First-principles data

H on the N site (H_N) in AlN (charge +2) was studied in HSE06 (partly with r2SCAN force constants) + T-matrix (remark: not checked against measurements; the defect's scattering is probably a little low; a charged defect's resonance can depend on the cell's size), where its lowest phonon resonance frequency (sharp or broad resonance) in the scattering phase shifts equals 4.2 THz.
An O atom (bonded to 4 In; 3.65 Å from the defect) at an O vacancy (charge 0; the missing O was bonded to 3 In and 1 Ga; nearest metals In at 2.0 Å, In at 2.1 Å, In at 2.1 Å, Ga at 2.3 Å and Ga at 4.0 Å) in amorphous oxide of In and Ga in the atomic ratio 2:1 was studied in HSE06 on r2SCAN geometries (remark: such values missed their lab check; a learned potential made the glass; it may ionize in a larger cell), where its ¹⁷O C_Q equals -2.01 MHz.
Ru diffusing interstitially in HfC (Fm-3m, #225) was studied in DFT-r2SCAN (remark: not checked against measurements), where its E_m (3D) equals 0.89 eV and its formation energy of the highest transition state for Ru migration, referenced to bulk Ru equals 9.56 eV.
aqueous-phase H2PO4⁻ attack cleaving the B–O linkage of a BF2-OSi(OH)3 cluster representing borosilicate glass (3 further explicit waters, etchant at 1 mol/L, associative path) was studied in r2SCAN-D4/SMD//B3LYP-D4 (remark: this method missed its lab check; the change with temperature is unreliable; rough, as its top isn't a saddle), where its log10 of the per-bond transition state theory rate in s⁻¹ at 80 °C in 1 M etchant equals 2.7 and its log10 of the per-bond transition state theory rate in s⁻¹ at 160 °C in 1 M etchant equals 4.8.
the reaction TaH3(NH3)Cp2* → TaH3Cp2* + NH3* on N-terminated ε-TaN(10-11) was studied in rev-vdW-DF2 (remark: this method missed its lab check; an adsorbate's ring lies on the surface, and has nearly left its metal), where its intrinsic activation energy of the surface step, from the adsorbed reactant equals 0.64 eV.
the gas-phase ligand-exchange reaction WBr5 + SiH2Cl2 → WBr4Cl + SiH2BrCl was studied in ωB97X-D3(BJ), where its r(W–Cl) for the bond formed in the first product equals 2.21 Å, its Mayer bond index for the W-Cl bond formed in the first product equals 1.25, its charge on W in the first product from Hirshfeld population analysis equals 0.41 e, its Si–Br internuclear separation for the new bond in the second-listed product equals 2.20 Å, its Mayer bond order between the newly bonded Si and Br atoms in the second product equals 1.18 and its net charge on Si in the second product from Hirshfeld population analysis equals 0.33 e.
The reaction Ti(NMe2)4 → Ti(NMe2)3* + NMe2* (dissociative adsorption) on bare Ta(110) facet (1.23 nm² cell) was studied in r2SCAN+rVV10, where its transition-state interatomic distance of the Ti–N bond broken in the reaction equals 2.75 Å and its lower bound on ν‡ (imaginary mode, absolute value) equals 82 cm^-1.
Within DFT-PBEsol, the band of the antisymmetric Ti-O stretch of O bonded to Mo and three Ti (one mode per cell) at the reacting site after the step O-H* + MoO2Cl2 → O-MoO2Cl* + HCl on TiN(111), with a full layer of O in the places of the next N, and H on one O in three (0.9 nm² cell) (remark: not checked against measurements; an idealized termination; the product may have lower forms) is found to have an integrated IR absorption intensity per cell, polarised along the surface normal of 0.6 km/mol.
Within PBEsol on HSE06 geometries, Ni on the Zr site (Ni_Zr) in baddeleyite (ZrO2) (charge +1, spin 1/2, about C1 symmetry, nucleus: Zr with 7 O at 2.04 to 2.42 Å, 2.42 Å from the atom with the most spin) (remark: a lower, rearranged state exists) is found to have an atomic spin population (Voronoi partitioning) of -0.009 electrons.
Si-site Cd impurity at the 90-degree Shockley partial dislocation in Si (Fd-3m, #227) (Burgers vector 1/6⟨112⟩, line along ⟨110⟩, glide plane (111), core structure: glide set, with the double-period reconstruction, one defect per 15.4 Å of line) was studied in HSE06 on r2SCAN geometries (remark: not checked against measurements), where its charge transition level ε(-1/-2) in the bulk, relative to the VBM equals 0.83 eV.
adsorbed Si2H6 reacting with adsorbed I to give adsorbed SiH3SiH2 plus adsorbed HI on the Si-terminated (10-12) surface of NbSi2 precovered with 5.2 I per nm² (1.53 nm² cell) was studied in rev-vdW-DF2 (remark: this method missed its lab check on clean surfaces' barriers; the barrier may be too high, as the path starts above the reactants' lowest state; the layer rearranges into a higher form than its reference, and a lower one may exist; it binds differently on the clean surface; the clean surface's value is doubtful), where its transition-state destabilisation relative to the clean surface, both energies referenced to the gas (positive = less stable) equals 2.69 eV.
N on O's site with added F near the interface of amorphous Al2O3 on amorphous InGaZnO4 (0.2 Å into the amorphous InGaZnO4 from interface 1) was studied in DFT-HSE06 (remark: one site in one model; a metastable level; the glass itself may hold the carrier; includes a wider rearrangement of the stack; an unsure charge correction; its depth differs with its charge; this method missed its lab check), where its +6/+5 trap level above the valence band edge of amorphous InGaZnO4 equals 1.81 eV.